DFT results

formula; case; functional; remark; energy relative to the bulk rutile (P42/mnm) phase [meV per cation]; energy of the crystal that it was cut from relative to the bulk rutile (P42/mnm) phase [meV per cation]
a free-standing (112) film of 4 cation layers cut from anatase (I41/amd) TiO2; bare; r2SCAN+rVV10; "not checked against measurements; these methods wrongly put other TiO2 phases below rutile"; 526.4; -4.3